First-principles data

Ti₄BN₂ (space group Cmcm) | HSEsol | density of states within about 0.4 eV of the Fermi level 0.306 states/eV per atom
MgIr₂In (space group Fm3̄m), neutral vacancy on the In sublattice, 32-atom supercell | BEEF-vdW | density of states within about 0.4 eV of the Fermi level 0.641 states/eV per atom
Nb3WNi4Ge4 (space group Pm) | WC | density of states within about 0.4 eV of the Fermi level 0.577 states/eV per atom
La₂Pd₃TiSn₄ (space group C222), Bi-on-Sn substitution (site 2 of 3), 1/12 substitution | r²SCAN+SOC | density of states within about 0.4 eV of the Fermi level 0.510 states/eV per atom
Co7Pt (space group Fm-3m) | r²SCAN+rVV10 | density of states within about 0.4 eV of the Fermi level 0.851 states/eV per atom | spin polarisation near the Fermi level -71.07 % | largest spin moment on one atom 1.988 μB
Pt₉InSn₂ (space group P4/mmm), Al-on-Pt substitution (site 3 of 4), 1/36 substitution | vdW-DF2 | density of states within about 0.4 eV of the Fermi level 0.350 states/eV per atom
Pt₃Ag₄ (space group R3), neutral N at an interstitial site, 28-atom supercell | r2SCAN | density of states within about 0.4 eV of the Fermi level 0.467 states/eV per atom
HfNbCr₄ (space group F4̄3m) | r2SCAN | density of states within about 0.4 eV of the Fermi level 0.668 states/eV per atom
Sc₂RhIn₈ (space group P4/mmm), neutral vacancy on the In sublattice (site 1 of 3), 33-atom supercell | HSE06 | density of states within about 0.4 eV of the Fermi level 0.311 states/eV per atom
Rh₅PtNi₂ (space group I4/mmm), neutral O at an interstitial site, 32-atom supercell | PBEsol | density of states within about 0.4 eV of the Fermi level 1.446 states/eV per atom | spin polarisation near the Fermi level -14.55 % | net spin moment of the cell 15.16 μB | largest spin moment on one atom 0.837 μB
Mg₃Pt₃Zn₂ (space group P6₃/mcm), Ga-on-Zn substitution, 1/8 substitution | LDA | density of states within about 0.4 eV of the Fermi level 0.372 states/eV per atom
ZrTiSiGe (space group Pm), neutral vacancy on the Ti sublattice (7-fold site), 32-atom supercell | LDA | density of states within about 0.4 eV of the Fermi level 0.461 states/eV per atom
Mg2Pt3Ga2 (space group R-3m), In substituting for Ga, 1 in 14 | HSE06 | density of states within about 0.4 eV of the Fermi level 0.199 states/eV per atom
Fe₂GaAl (space group Pm3̄m) | r2SCAN | density of states within about 0.4 eV of the Fermi level 1.029 states/eV per atom | spin polarisation near the Fermi level -71.54 % | largest spin moment on one atom 2.422 μB
NbPd₉Ag₂ (space group P4/mmm), neutral antisite Pd on the Ag sublattice, 24-atom supercell | r2SCAN | density of states within about 0.4 eV of the Fermi level 0.821 states/eV per atom
Cr5MnSi2 (space group P-4m2), neutral Cr-on-Si antisite, 32-atom cell | WC | density of states within about 0.4 eV of the Fermi level 0.836 states/eV per atom
B2 RhGa (space group Pm-3m), neutral Rh-on-Ga antisite, 32-atom cell | OFR2 | density of states within about 0.4 eV of the Fermi level 0.436 states/eV per atom
Sc₂SnAs (space group R3̄m), neutral antisite Sc on the As sublattice, 28-atom supercell | r²SCAN+SOC | density of states within about 0.4 eV of the Fermi level 0.662 states/eV per atom
VPt₄S₃Se₇ (space group Cm) | r²SCAN+D3(BJ) | density of states within about 0.4 eV of the Fermi level 0.262 states/eV per atom | spin polarisation near the Fermi level 41.26 % | largest spin moment on one atom 1.673 μB
LaCu₄Ga₆ (space group P6̄m2), Pb-on-Ga substitution (12-fold site), 1/18 substitution | HSE06 | density of states within about 0.4 eV of the Fermi level 0.285 states/eV per atom
NbMo₃Al₂C₂ (space group P3m1), Sn-on-Al substitution (next to 6 Al, 3 Mo and 3 Nb), 1/8 substitution | PBEsol | density of states within about 0.4 eV of the Fermi level 0.569 states/eV per atom
Y₅Ru₂Ga (space group Fmmm), Cd-on-Ga substitution, 1/4 substitution | HSE06 | density of states within about 0.4 eV of the Fermi level 0.577 states/eV per atom
Ti₂Hf₂MoC₅ (space group R3̄m), vanadium-on-Hf substitution, 1/8 substitution | HSE06 | density of states within about 0.4 eV of the Fermi level 0.171 states/eV per atom
ZrSnS₃Te (space group Cm) | MVS | density of states within about 0.4 eV of the Fermi level 0.137 states/eV per atom